Simulation summary

| crystal | symmetry | case | method | volume [Å³/atom] |
|---|---|---|---|---|
| Li2Ni3SbO8 | R-3m | - | DFT-PBEsol | 10 |
| BaAg2Pb | R-3m | uniaxial strain ε = -3% along [0001] | DFT-PBE | 31 |